First-principles data

formula; symmetry; functional; conduction-band effective mass [m_e]
MoMgPb2O6; #87; DFT-PBE; 1.01